| crystal | space group | method | E$_{form}$ [eV atom⁻¹] |
|---|---|---|---|
| triclinic K$_{3}$V$_{5}$S$_{10}$ | P1, triclinic | r2SCAN meta-GGA | -1.29 |
| monoclinic Tb$_{2}$Te$_{4}$O$_{11}$ | C2/c, monoclinic | r2SCAN meta-GGA | -2.00 |
| tetragonal Li$_{2}$PrNpO$_{2}$Se$_{2}$ | P4mm, tetragonal | r2SCAN meta-GGA | -2.50 |
| orthorhombic KBaNbS$_{4}$ | Pnma, orthorhombic | r²SCAN+rVV10 | -1.68 |
| hexagonal Sc$_{3}$Hf$_{4}$ | P6$_{3}$/m, hexagonal | r2SCAN meta-GGA | 0.01 |
| hexagonal Cs$_{3}$Fe$_{2}$Br$_{9}$ | P6$_{3}$/mmc, hexagonal | r²SCAN+U+rVV10 | -1.34 |
| orthorhombic LaPd$_{4}$As$_{2}$ | Cmmm, orthorhombic | r2SCAN meta-GGA | -0.77 |
| tetragonal K$_{4}$PoSe | P4/mmm, tetragonal | r²SCAN+rVV10 | -1.16 |
| Ca2MgAl3 | R-3m | r2SCAN meta-GGA | -0.28 |
| monoclinic Cs$_{2}$USb$_{2}$S$_{6}$ | C2/m, monoclinic | r²SCAN+rVV10 | -1.00 |
| monoclinic Sr$_{2}$MgZn$_{2}$ | C2/c, monoclinic | r2SCAN meta-GGA | -0.18 |
| BaSr2Zn2 | C2/m | r2SCAN meta-GGA | -0.10 |
| cubic Mn$_{3}$FeN | Pm$\bar{3}$m, cubic | r2SCAN meta-GGA | -0.25 |
| monoclinic Hf$_{5}$TiN$_{6}$ | C2/m, monoclinic | r2SCAN meta-GGA | -1.88 |
| tetragonal VMnGa$_{2}$ | P4/mmm, tetragonal | r2SCAN meta-GGA | -0.25 |
| triclinic Cu$_{2}$TeCl$_{2}$ | P$\bar{1}$, triclinic | r²SCAN+rVV10 | -0.51 |
| rhombohedral Mg$_{16}$MnAl$_{12}$ | R3m, rhombohedral | r2SCAN meta-GGA | -0.01 |
| monoclinic iron tetraphosphide | C2/c, monoclinic | r2SCAN meta-GGA | -0.34 |
| Y4CNS2 | P-3m1 | r2SCAN meta-GGA | -1.80 |
| Rh2ZnIn2 | Immm | r2SCAN meta-GGA | -0.43 |
| monoclinic GaUBr$_{6}$ | C2/m, monoclinic | r²SCAN+rVV10 | -1.20 |
| orthorhombic Cu$_{2}$CrF$_{6}$ | Pnnm, orthorhombic | r²SCAN+U | -2.21 |
| monoclinic Cs$_{2}$Ba$_{2}$NpO$_{6}$ | C2/m, monoclinic | r²SCAN+U | -2.73 |
| ScFeC | C2/m | r2SCAN meta-GGA | -0.20 |